Simulation summary

PBE predicts that wurtzite CuI (P63mc) (+1.6% uniaxial strain along [0001]) has an a of 4.271 angstrom, a cell parameter along the c axis of 7.171 angstrom, a density of 5.584 g/cm³, a mean nearest-neighbour (NN) spacing of 2.639 angstrom, a minimum first-shell coordination distance d_min of I of 2.639 angstrom and a longest I bond length in the first coordination shell of 2.646 angstrom. When unstrained CuI (hP4, P63mc) is measured, a = 4.31 Å. When unstrained CuI (marshite, cubic, F-43m) is measured, the density is 5.68 g/cm³ (specific gravity).
PBE+U predicts that AgBiVO4 (P4322) has an a of 6.702 angstrom and a cell parameter along the c axis of 9.268 angstrom.